Compound  Symmetry  Case  Functional  Remark  Result
InGaZnO₄ (amorphous, quench rate = 3 K/ps)  -  Ga atom (bonded to 4 O; 3.81 Å from the defect) at an O vacancy (charge 0; the missing O was bonded to 1 In and 2 Ga; nearest metals Ga at 1.5 Å, Ga at 1.7 Å, In at 2.4 Å, In at 3.2 Å and Ga at 3.6 Å)  LAK on r²SCAN geometries  such values missed their lab check; a learned potential made the glass  C_Q (e²qQ/h) of ⁷¹Ga 27.1 MHz
clean Ru(0001)  -  surface Ru atom (bonded to H and 9 Ru; level with the adsorbate-free surface's top heavy atom; one of 6 alike) beside reacted AsH3 (split into As (on Ru) and 3 × H (on Ru)), coverage 0.99 per nm²  r²SCAN on r²SCAN+rVV10 geometries  other products may be lower  ground-state Bader charge of Ru 0.02 e; Ru Bader charge (core-hole state, incl. hole charge) -0.26 e
clean W(110)  -  F atom (in F3Si; bonded to Si, and to W of the surface; one of 2 alike) of reacted SiF4 (split into F3Si (on W) and F (on W)), coverage 0.88 per nm²  r²SCAN ΔSCF on r²SCAN+rVV10 geometries  not checked against measurements; other products may be lower  F 1s binding energy shift relative to F bonded to Si in gas-phase SiF₄ (work function of the adsorbate-free surface added) -3.85 eV; initial-state F 1s chemical shift referenced to Si-bonded F in the free SiF₄ molecule, after adding the surface's pre-adsorption work function -0.17 eV; screening term in ΔE_B(F 1s) relative to Si-bound F in SiF₄(g), with the adsorbate-free work function φ added to the Fermi-referenced E_B -3.68 eV
transition state for inward diffusion of H at IrAl(110) with mixed Al/Ir termination  -  the most weakly bound atom of an adsorbed layer of 9.8 H atoms/nm² (5 per cell), with the others left on the surface, between its most stable site up to 2.15 Å deep and that 2.15 to 4.3 Å deep  rev-vdW-DF2  -  H height above the topmost atoms of the clean surface -2.39 Å; shortest H–Ir distance 1.67 Å; shortest H–Al distance 1.78 Å; distance from H to its nearest H neighbor in the adlayer 3.82 Å; QTAIM charge of H -0.44 e
the reaction MoOCl4* → MoCl4* + O* on Mo(110)  -  -  r²SCAN+rVV10//rev-vdW-DF2  the same calculation in rev-vdW-DF2 missed its lab check; the saddle has no imaginary mode on a rigid slab; it probably has a faster way to split; further bonds break past the saddle  reaction barrier measured from the adsorbed reactant 0.18 eV; E_a,app (from the gas-phase reactant) -6.61 eV
polar orthorhombic hafnium oxide  Pca2₁  F_O, on the O site with 3 Hf neighbours at a mean 2.10 Å, net spin 0 μB at charge +1 and 1 μB at charge 0  DD-r²SCAN  one charge is never the lowest (negative U); from an extrapolated curve; such values missed their lab check  E_rel (q = 0, from the q = +1 geometry) 0.89 eV; Huang–Rhys factor S for relaxation in charge state 0 from the geometry of charge state +1 24
OH-terminated SiO₂(101) (α-cristobalite, single silanols, 4.9 OH nm⁻²)  -  etch step (*O)2TiF2 + HF(g) + H2O(g) → (*O)TiF3 + *OH + H2O(g) (HF breaking the Ti-O back bond, with H2O as the proton's relay; once the site has reacted with 1 HF; Ti in place of the reacting Si atom; the site also has a dative bond to *OH), 1.63 nm² cell  HSE06-D3(BJ)//r²SCAN+rVV10 with a ωB97M-V cluster correction  not checked against measurements  ΔE_ads of the co-adsorbed reactant pair (negative if favorable) -1.27 eV; ΔE_rxn with reactants and products at infinite separation -0.38 eV; adsorbed product complex energy with respect to the isolated reactants -0.84 eV; desorption energy of the gas-phase product 0.46 eV
bare (100)-oriented silicon surface with asymmetric dimers in a primitive (2×2) pattern  -  C atom (in CH3AlCl; bonded to 3 H and Al) of reacted AlMe2Cl (split into CH3AlCl (on Si) and CH3 (on Si)), coverage 0.85 per nm²  PBEsol ΔSCF on r²SCAN+rVV10 geometries  not checked against measurements; other products may be lower  ΔE_B(C 1s) relative to gaseous Me2AlCl (reference C bound to 3 H and Al) -2.07 eV
F on O's site in amorphous In-Ga oxide (In:Ga = 1:1)  -  at an O site originally bonded to Ga at 1.90 Å, Ga at 1.92 Å, In at 2.24 Å, Fermi level at the conduction band minimum, against ½F2 and ½O2  DD-PBE0  a learned potential made the glass; not checked against measurements; one site in one model; may include the glass's own relaxation  defect formation energy, q = +1 -0.43 eV; defect formation energy, q = -1 0.14 eV
solution-phase reaction H₂O₂ + Ga(OH)₂(NHGa(OH)₂(H₂O))(H₂O) → Ga(OH)₂(OOH)(H₂O) + Ga(OH)₂(NH₂)(H₂O) (H2O solvent)  -  undissociated molecules at 1 mol/L in pure water, no explicit solvent  ωB97M-V/SMD//B3LYP-D4  checked against only a few measurements  ΔG at 25 °C -2.1 kJ/mol; electronic energy of reaction 17.2 kJ/mol
reaction CoI(a) → Co(a) + I(a) on CoAl(110) with a mixed Al/Co termination  -  -  rev-vdW-DF2  this method missed its lab check; the program warned about an electronic state; no saddle, as the path falls straight to the products  maximum energy along the proposed reaction path, relative to the adsorbed reactant 0.14 eV
Al(N(CH₃)₂)2* + TaBr₅* → Al(N(CH₃)₂)2Br* + TaBr₄* on the Al-terminated Al₃Ta(110) surface  -  -  rev-vdW-DF2  this method missed its lab check; only an estimate, as no saddle converged; further bonds break past the saddle  activation energy relative to the separately adsorbed reactants 0.11 eV
amorphous Si₄₀C₄₄H₆₀ (SiC:H, [H] = 42 at.%)  -  reaction Si-H + HCl → Si-Cl + H2 of one molecule with one Si-H bond, at one 1.51 Å bond picked as typical, with the attacked Si bonded to 1 H and 3 C, and the leaving H to 1 Si, in the product  r²SCAN+rVV10  the glass is a bond-switching model  Si–Cl distance (attacked atom to the molecule's Cl) 2.13 Å
gas-phase reaction Al(CH3)2Cp → Al(CH3)Cp + CH3  -  -  a collision-limit estimate on ωB97M-V//PBE0-D3(BJ) with Lindemann falloff  not checked against measurements  log10 of an upper bound on the rate constant in s⁻¹ at 300 °C, in 100 Pa of N₂ -12.2
gallium arsenide  -  Mgᵢ, with the pure elements as reservoirs  HSE06  a lower state may be missing; not checked against measurements  defect formation enthalpy with the Fermi energy at midgap 1.27 eV; ground-state defect charge for E_F − E_V = E_g/2 2 e; formation energy at the VBM for charge state +2 -0.09 eV
near-surface diffusion of atomic O into the Cu(100) slab  -  1.7 O atoms/nm², from its most stable site up to 2.15 Å deep to that 2.15 to 4.3 Å deep  r²SCAN+rVV10 + harmonic transition-state theory on rescaled rev-vdW-DF2 geometries and vibrations  -  log₁₀ k (T = 200 °C, k in s⁻¹) 9.3; log₁₀ k (T = 300 °C, k in s⁻¹) 9.9; log₁₀ k (T = 400 °C, k in s⁻¹) 10.4